orthorhombic LaNiSnSi (Cmcm), shear strain of +1.8% between the [100] and [010] directions by r2SCAN → mean distance to the nearest neighbour 2.606 Å, shortest distance from Si to its first shell of neighbours 2.369 Å, longest distance from Si to its first shell of neighbours 2.384 Å
1T-HfTe2 (P-3m1), +2.25% shear strain between [1-100] and [11-20] by r²SCAN+D3(BJ) → mean distance to the nearest neighbour 2.869 Å, shortest distance from Hf to its first shell of neighbours 2.869 Å, longest distance from Hf to its first shell of neighbours 2.887 Å